[TeO(OH)$_{5}$]⁻(aq), geometry: octahedral, multiplicity: 1 | B3LYP-D4/C-PCM with 12 explicit outer waters | mean bond length from Te to oxo: 1.884 Å | mean bond length from Te to hydroxide: 1.992 Å | mean number of hydrogen bonds donated to the outer waters: 4.7 | mean number of hydrogen bonds accepted from the outer waters: 7.7